DFT results

According to r2SCAN + one-dimensional multiphonon theory with HSE06 coupling, the In_Hf-v_O associate in m-hafnium oxide (on the O site with 3 Hf neighbours at a mean 2.08 Å, net spin 1 μB at charge 0 and 0 μB at charge -1) (remark: one charge is never the lowest (negative U); one vibration describes it poorly; the host also self-traps holes; other routes probably dominate; such values missed their lab check badly, and real capture can be far faster) has a hole capture cross section by direct multiphonon emission at 300 K for the defect in charge state -1 of 1.5e-18 cm².